Simulation summary

Formula  Case  Theory  Remark  Result
m-phase ZrO2 (P21/c), Ca dopant at 3.12% of cation sites, O vacancies at 1.56% (charge-compensating) and 3.12% (uncompensated) of O sites  stress-free, Zr31CaO61 SQS supercell, one configuration  r2SCAN+rVV10  only r2SCAN+rVV10 found the lowest electronic state  density (ρ) 5.692 g/cm^3
P42/nmc ZrO2 containing 3.12 cation% La, 3.12 cation% Ga and compensating vacancies on 1.56% of O sites  stress-free, Zr30LaGaO63 SQS supercell, one configuration  r2SCAN+rVV10  -  density (ρ) 6.073 g/cm^3; effective polar optical phonon frequency 218 cm-1